Calculated properties

crystal; symmetry; case; theory; size of cubic forces relative to harmonic forces in per cent for classical thermal motion; four-phonon percentage of the total scattering rate of heat-carrying phonons; percentage of lattice thermal conductivity from wave-like tunnelling
SnPtSe₄; #12; at 600 K; r2SCAN+rVV10; 22; 9; 1
CuBa₂O₂Cl; #166; at 300 K; r²SCAN; 22; 11; 3